{"compound": "rhombohedral nickel selenide", "space_group": "R-3m, #166", "method": "r²SCAN", "mean density of states in a window of roughly ±0.4 eV centred on EF [states/eV per atom]": 0.739}
{"compound": "tetragonal CuNb4Si", "space_group": "P4/mcc, #124", "method": "HSE06", "mean density of states in a window of roughly ±0.4 eV centred on EF [states/eV per atom]": 0.673}
{"compound": "rhombohedral Ca2LuO6Sb", "space_group": "R-3, #148", "system": "neutral V_O center, supercell of 40 atoms", "method": "r²SCAN", "mean radial shift ⟨Δr⟩ of the defect's first neighbours (negative if inward) [angstrom]": 0.007, "largest displacement magnitude among host-lattice atoms [angstrom]": 0.583}
{"compound": "rhombohedral AgAl4Ge2La", "space_group": "R-3m, #166", "system": "neutral V_Ge center, relative to the pure elements, supercell of 32 atoms", "method": "LAK", "remark": "doubtful: it includes the strain energy of another functional's geometry", "formation energy [eV]": 1.5}
{"compound": "tetragonal Mo5Ta4Ti(110) surface", "space_group": "P4/mmm, #123", "system": "9.0 Å thick film", "method": "r²SCAN", "electron work function [eV]": 4.7}
{"compound": "tetragonal Al2Ru", "space_group": "I4/mmm, #139", "system": "Pd_Al center, x_Pd = 5.56%", "method": "HSE06", "calculated energy of the lowest unoccupied state relative to the highest occupied state [eV]": 0.000}
{"compound": "triclinic Bi4S2Sb2Te7", "space_group": "P1, #1", "method": "LDA", "remark": "doubtful: the gap is so narrow that the bands may be inverted", "harmonic average of the effective mass of holes over crystal directions [m0]": 0.174}
{"compound": "monoclinic ordered Mg0.2Cd0.8Se0.4Te0.6(010) surface", "space_group": "Cm, #8", "system": "4.5 Å thick film", "method": "HSE06", "mean NN distance [angstrom]": 2.623, "extent of the slab's atomic coordinates along the surface normal [angstrom]": 3.025, "closest atom–atom distance [angstrom]": 2.518}
{"compound": "BaO", "space_group": "F-43m", "experiment": "BaO (NaCl type, Fm-3m): bulk modulus = 69 GPa", "method": "r²SCAN", "bulk modulus B [GPa]": 53}
{"compound": "tetragonal Co2CuPt3(101) surface", "space_group": "P4/mmm, #123", "system": "10.4 Å thick film", "method": "AM05", "remark": "doubtful: it includes the strain energy of another functional's geometry", "surface energy [J/m²]": 2.4}
{"compound": "Mn4FeNi5", "space_group": "P4/mmm", "system": "(101) surface, 10.7 Å film", "method": "r2SCAN+rVV10", "mean density of states in a window of roughly ±0.2 eV centred on EF [states/eV per atom]": 0.336, "largest local spin magnetic moment μ_spin [Bohr magnetons]": 4.148}
{"compound": "Y2Sc4InN7", "space_group": "Imm2", "system": "neutral N vacancy (site 2 of 7), 28-atom cell, from the pure elements", "method": "HSE06", "remark": "doubtful: it includes the strain energy of another functional's geometry", "formation energy [eV]": 2.6}
{"compound": "AlB2-type BaGa2(11-20) surface", "system": "4.4 Å thick film", "method": "PET-OMAD-S (machine-learned potential)", "surface energy [J/m²]": 0.7}
{"compound": "orthorhombic Ag3AuLa3(010) surface", "space_group": "Imm2, #44", "system": "9.4 Å thick film", "method": "PBEsol", "mean density of states in a window of roughly ±0.2 eV centred on EF [states/eV per atom]": 1.102}
{"compound": "two-layer pseudowollastonite (calcium metasilicate)", "system": "In_Ca center (site 2 of 2), 1-in-6 replacement", "method": "optB88-vdW", "net magnetic moment of the simulation cell (spin only) [Bohr magnetons]": 1, "largest local spin magnetic moment μ_spin [Bohr magnetons]": 0.517}
{"compound": "cubic AlCoRuTa", "space_group": "F-43m, #216", "system": "Ga_Al center, 1-in-8 replacement", "method": "SevenNet-l3i5 (machine-learned potential)", "substitution energy E_sub [eV]": 1.0}
{"compound": "tetragonal AgInZr2(110) surface", "space_group": "P4/mmm, #123", "system": "4.4 Å thick film", "method": "HSE06", "calculated E_gap [eV]": 0.0}
{"compound": "orthorhombic BaGeNi(100) surface", "space_group": "Pnma, #62", "system": "11.7 Å thick film", "method": "r²SCAN", "calculated E_gap [eV]": 0.0}
{"compound": "rhombohedral BaGdO2(11-20) surface", "space_group": "R-3m, #166", "system": "7.1 Å thick film", "method": "PBEsol", "calculated E_gap [eV]": 0.0}
{"compound": "Sb4S2SeTe3", "space_group": "Cm", "system": "sheet, 1 layer", "method": "rVV10", "cleavage energy Ecl [J/m²]": 0.5}
{"compound": "rhombohedral At2Cd", "space_group": "R-3m, #166", "system": "two-dimensional crystal, 1L nanosheet", "method": "TASK", "harmonic average of the effective mass of holes over crystal directions [m0]": 0.588}
{"compound": "anticotunnite magnesium silicide", "system": "Ba_Mg center (12-fold site), 1-in-16 replacement", "method": "HSE06", "mean density of states in a window of roughly ±0.4 eV centred on EF [states/eV per atom]": 0.229}
{"compound": "tetragonal LiO4RbW", "space_group": "I-4, #82", "method": "MACE-MPA-0 (machine-learned potential)", "elastic constant C44 [GPa]": 14.50, "Poisson's ratio (Hill)": 0.317, "polycrystalline longitudinal elastic wave velocity vl [km s⁻¹]": 3.487, "transverse acoustic velocity vT in polycrystalline form [km s⁻¹]": 1.804, "Debye temperature ΘD from the average sound velocity [K]": 221.4}
{"compound": "tetragonal AlV3(110) surface", "space_group": "P4/mmm, #123", "system": "6.5 Å thick film", "method": "LDA", "electron work function [eV]": 5.0}
{"compound": "ThCr2Si2-type Ir2Si2Tb(100) surface", "system": "8.1 Å thick film", "method": "PBEsol", "mean NN distance [angstrom]": 2.489, "extent of the slab's atomic coordinates along the surface normal [angstrom]": 6.378, "closest atom–atom distance [angstrom]": 2.333}
{"compound": "rhombohedral CoMnO3", "space_group": "R-3, #148", "system": "neutral Mn_i center, relative to the pure elements, supercell of 40 atoms", "method": "r²SCAN", "formation energy [eV]": 1.2}
{"compound": "tetragonal Mg2Ni9V", "space_group": "P4/mmm, #123", "system": "Ti_V center, 1-in-4 replacement", "method": "PBEsol", "net magnetic moment of the simulation cell (spin only) [Bohr magnetons]": 8.284, "largest local spin magnetic moment μ_spin [Bohr magnetons]": 0.431}
{"compound": "bismuth selenobromide", "system": "two-dimensional crystal", "method": "vdW-DF3-opt1", "remark": "doubtful", "electron affinity χ [eV]": 4.9}
{"compound": "monoclinic SbSc6Se5", "space_group": "C2/m, #12", "method": "PBEsol", "mean density of states in a window of roughly ±0.4 eV centred on EF [states/eV per atom]": 0.553, "arithmetic mean of the Voigt and Reuss shear moduli [GPa]": 44.13, "polycrystalline Young's modulus (Hill) [GPa]": 113.1, "Poisson's ratio (Hill)": 0.282, "polycrystalline longitudinal elastic wave velocity vl [km s⁻¹]": 5.221, "transverse acoustic velocity vT in polycrystalline form [km s⁻¹]": 2.878}
{"compound": "rhombohedral As16Li18Se2Th9", "space_group": "R3m, #160", "system": "well-separated dopants", "method": "r²SCAN", "remark": "doubtful", "binding energy Eb of the defect pair (negative for attraction) [eV]": 0.057}
{"compound": "tetragonal AlMg4Sc5", "space_group": "P4/mmm, #123", "method": "MACE-MPA-0 (machine-learned potential)", "minimum optical phonon frequency ω_min at the Γ point (imaginary modes negative) [cm⁻¹]": 79.67}
{"compound": "tetragonal AgLa5Mg4", "space_group": "P4/mmm, #123", "system": "Cu_Ag center, 1-in-4 replacement", "method": "PET-OMat-S (machine-learned potential)", "substitution energy E_sub [eV]": 0.4}